Simulation summary

Task: estimate the r2SCAN+rVV10 result for Sb2 Se1 (space group C2/m, monoclinic).
Answer: calculated fundamental gap including spin–orbit effects 0.00 eV

Task: estimate the r2SCAN result for EuAuIn4 (space group Cmcm).
Answer: calculated fundamental gap including spin–orbit effects 0.00 eV

Q: What does HSE06 give for BiPt2Se3 (space group P-3m1)?
A: The calculated fundamental gap including spin–orbit effects is 0.00 eV.

Task: estimate the HSE06 result for Au5 Mg4 Sb1 (space group P4/mmm, tetragonal).
Answer: calculated fundamental gap including spin–orbit effects 0.00 eV

Q: What does HSE06 give for La3 Sc1 Sr3 Te8 (space group R-3m, rhombohedral)?
A: The calculated fundamental gap including spin–orbit effects is 0.00 eV.

Q: What does HSE06 give for Co2 Mo1 P4 W1 (space group P-6m2, hexagonal)?
A: The calculated fundamental gap including spin–orbit effects is 0.00 eV.

Task: estimate the r2SCAN result for Al1 Au3 Pd12 (space group P4/mmm, tetragonal).
Answer: calculated fundamental gap including spin–orbit effects 0.00 eV

Q: What does r2SCAN give for As2 Cu2 Si1 Sn1 Zr2 (space group P-4m2, tetragonal)?
A: The calculated fundamental gap including spin–orbit effects is 0.00 eV.